DFT results

formula	symmetry	system	theory	remark	maximum zone-center phonon frequency (no LO-TO splitting) [1/cm]
Hf₅Al₄	P6₃/mcm	-	PBEsol	without LO-TO splitting	339
C₁₀H₁₂O₈	P1̄	6 GPa	rVV10	without LO-TO splitting	3176
cubic WC	-	constrained to the TaC lattice	PBEsol	without LO-TO splitting	326
Y₃P₂	R3̄m	-	PBEsol	without LO-TO splitting	310
OsPt₆Ni	P4/mmm	-	PBEsol	without LO-TO splitting	204
Sr₂ZrPd₃Sb₄	P4̄m2	-	r2SCAN	without LO-TO splitting	212
Cu6ZnGa	P-6m2	-	PET-OMAD-S (machine-learned potential)	without LO-TO splitting	239
K₃Tl₂AuO₂Te	P4̄m2	-	SevenNet-0 (machine-learned potential)	without LO-TO splitting	576
Cd₆S₄SeTe	Cm	-	Stillinger-Weber (force field)	without LO-TO splitting	371
Ag₂Zn₂AlGaS₆	P1	-	PBEsol	without LO-TO splitting	466
In₆AlP₂Sb₅	R3m	-	PET-MAD-S 1.6 (machine-learned potential)	without LO-TO splitting	423
Mg₆TiO₈	Fm3̄m	+2% strain along the [001] axis, no transverse cell relaxation	rigid-ion Morse (force field)	without LO-TO splitting	770